First-principles data

According to Boltzmann equation in PBEsol, wurtzite cadmium selenide [P6₃mc] (temperature: 300, grain: 20) has a mean lattice thermal conductivity at 300 K by the Boltzmann equation in PBEsol of 6.30 W/(m K), a lattice thermal conductivity in its worst direction at 300 K by the Boltzmann equation in PBEsol of 5.97 W/(m K), a ratio of the best direction's lattice thermal conductivity to the worst's at 300 K by the Boltzmann equation in PBEsol of 1.17, a mean width of the phonons, as a share of their frequency, at 300 K by the Boltzmann equation in PBEsol of 2.84 %, a share of the lattice thermal conductivity that is tunnelling between modes at 300 K by the Boltzmann equation in PBEsol of 0.97 % and a mean lattice thermal conductivity in grains of 20 nm at 300 K by the Boltzmann equation in PBEsol of 1.63 W/(m K). In the lab, it shows a thermal conductivity of 0.063 W/(cm K) (300 K). At the r2SCAN+rVV10 level, cubic Sr₃CdO₄ [Pm3̄m] shows a formation energy of -2.57 eV/atom. At the G0W0 from r2SCAN, with spin-orbit coupling where it matters, at 300 K level, tetragonal Cd₄TeSe₃ [I4̄2m] (start: r²SCAN, carriers: electrons) shows a density-of-states mass of the electrons by G0W0 of 0.11 mₑ. According to DFT-PBEsol, orthorhombic Zr₃S [Cmcm] has a bulk modulus of 129 GPa.